crystal & symmetry & system & functional & nearest-neighbour Rh–N distance, charge state -1 [Å] & Δr(Rh) from the lattice site, q = -1 [Å] & nearest-neighbour Rh–N distance, charge state -2 [Å] & Δr(Rh) from the lattice site, q = -2 [Å] & nearest-neighbour Rh–N distance, charge state -3 [Å] & Δr(Rh) from the lattice site, q = -3 [Å] \\
\hline
silicon carbodiimide nitride (Si$_{2}$CN$_{4}$) & Aea2, No. 41 & Rh incorporated on the Si sublattice (Rh$_{Si}$) & DD-RSH-CAM & 1.95 & 0.39 & 2.07 & 0.40 & 2.17 & 0.70 \\